Computed values

Al4TeSe2S, 2D form / WC / electron effective mass m* 0.42 m_e
Be3CdS2Te2 (R3m) / PBE / electron effective mass m* 0.27 m_e
CaPbZrTiO6 (Pm), +3% biaxial strain in the (010) plane, other dimensions held / SCAN (remark: doubtful) / electron effective mass m* 1.24 m_e
YSc2InN4 (R-3m), +1% biaxial strain in the (10-10) plane / PBEsol (remark: doubtful) / electron effective mass m* 0.37 m_e
cubic perovskite AgTaO3 / PBEsol / electron effective mass m* 0.32 m_e
BN (Fmm2), +2.4% axial strain in the [100] direction / rev-vdW-DF2 / electron effective mass m* 0.49 m_e
Ge4SSe2Te (Pm), shear strain of +2.25% between the [100] and [010] directions / rev-vdW-DF2 (remark: doubtful) / electron effective mass m* 0.21 m_e
LuGaO3 (C2/m) / PBE / electron effective mass m* 0.33 m_e
YGa3O6 (R3), -1% biaxial strain in the (0001) plane / r2SCAN+D3(BJ)-ATM / electron effective mass m* 0.31 m_e
LaYAl2O6 (P4/mmm) / BLYP / electron effective mass m* 0.55 m_e
MgZn3Se2Te2 (P3m1), +0.8% biaxial strain in the (0001) plane / AM05 / electron effective mass m* 0.13 m_e
NiO (R-3m), +1.2% axial strain in the [0001] direction / PBEsol (remark: doubtful: the k-points may have missed a band edge, or a crossing of bands) / electron effective mass m* 0.90 m_e
GeSnO4 (P312) / r²SCAN / electron effective mass m* 0.46 m_e
In2PAs (P-4m2) / r²SCAN / electron effective mass m* 0.04 m_e
Ba3TiO5 (I4/mcm), ε_biax = +1% in the (110) plane / PBE / electron effective mass m* 1.41 m_e
ScGa2AlN4 (P3m1), +3.6% (0001) biaxial strain, out-of-plane dimension fixed / LDA / electron effective mass m* 0.20 m_e
ZnSnO3 (R3c), +3% (0001) biaxial strain, out-of-plane dimension fixed / PBE / electron effective mass m* 0.14 m_e
Na2HgI4 (I-4), +2% biaxial strain in the (001) plane / PBEsol / electron effective mass m* 0.39 m_e
NaCrSe2 (R-3m), -1.5% axial strain in the [1-100] direction / PBEsol (remark: doubtful) / electron effective mass m* 0.37 m_e
BaCaTi2O6 (P4/mmm), -1% axial strain in the [001] direction / PW91 / electron effective mass m* 0.55 m_e
BaSrHfSnO6 (F-43m) / revPBE / electron effective mass m* 0.36 m_e
CsTlPtCl3Br3 (R3m) / r²SCAN / electron effective mass m* 0.65 m_e
brucite MgH2O2 (P-3m1) / rev-vdW-DF2 / electron effective mass m* 0.44 m_e
In2GaAlO6 (R3), -4.5% biaxial strain in the (0001) plane / PBEsol / electron effective mass m* 0.26 m_e
Ga4Se3S (P3m1), ε_biax = +1% in the (0001) plane / PBE+D3(BJ) / electron effective mass m* 0.12 m_e
TiSiO4 (Cmmm) / LDA / electron effective mass m* 0.81 m_e
GaAlN2 (P3m1), ε_biax = +3% in the (0001) plane / revPBE+D3(BJ) / electron effective mass m* 0.22 m_e
SnSiSe4 (P2) / PBE+D3 (remark: doubtful) / electron effective mass m* 1.04 m_e
HfZrO4 (P21/c), +2.25% shear strain between [001] and [010] / LDA (remark: doubtful) / electron effective mass m* 0.74 m_e
high quartz (SiO2), ε_biax = -0.75% in the (10-10) plane / PBEsol / electron effective mass m* 0.53 m_e [expt.: SiO2 (amorphous): electron mass 0.5 m_e (film, tunnelling effective mass, thermally grown thin oxide, Fowler-Nordheim tunnelling)]
γ-WO3, shear strain of +3.6% between the [100] and [010] directions / PBE (remark: doubtful) / electron effective mass m* 0.44 m_e [expt.: unstrained WO3 (P21/c): electron mass 0.9 m_e (298 K, approximate value)]
GeZrO3 (I4/m), under an applied pressure of 0.5 GPa / LDA / electron effective mass m* 0.43 m_e